Compound & Space group & System & Theory & Remark & Surface energy per unit area [J/m^2] \\
\hline
SrZrO3 (SZO) & Pnma, #62 & (001)-oriented surface, 11.5 Å thick film & r²SCAN+rVV10 & doubtful: it includes the strain energy of another functional's geometry & 1.50 \\
(110) B2 IrY surface & - & 14.3 Å thick film & LDA & doubtful: it includes the strain energy of another functional's geometry & 1.96 \\
arsenopyrite (iron sulfarsenide) & - & (001)-oriented surface, 8.0 Å thick film & PET-OMat-S (machine-learned potential) & - & 0.97 \\
FeB (iron monoboride) & I41/amd, #141 & (110)-oriented surface, 6.2 Å thick film & PET-OMat-S (machine-learned potential) & - & 2.11 \\